We ran diffusion Monte Carlo on cohesion (with LDA's fixed nodes, against r²SCAN+rVV10) on CsTe4 (P21/c) and found that its DMC correction to the cohesive energy is -0.15 eV/atom.